Simulation summary

| compound | symmetry | case | theory | density of states within about 0.2 eV of the Fermi level [states/eV per atom] |
|---|---|---|---|---|
| monoclinic ZrSnSe4 | P2/m | two-dimensional (2D) nanosheet, number of layers: 2 | vdW-DF-cx | 0.237 |
| Y2Al3As2 | - | slab model of the (001) surface, thickness ≈ 14 Å, indices referred to the ordered cell | GGA-PBEsol | 0.339 |